Simulation summary

| Formula | Space group | Method | Result |
|---|---|---|---|
| La2SnSe4 | C2/m | r2SCAN and r2SCAN+rVV10 | ε_inf 8.25; ε0 − ε∞ 51.7; index of refraction (n) 2.87; Δn 0.263; sub-gap reflectivity R 0.234; electronic polarizability volume 37.9 Å³ per formula unit |
| FrI3Zn | Cmc2_1 | r2SCAN+rVV10 | √⟨u_a²⟩ of I at 298 K 0.172 Å; square root of the b-axis mean-square displacement of I at 298 K 0.205 Å; square root of the c-axis mean-square displacement (MSD) of I at 298 K 0.168 Å |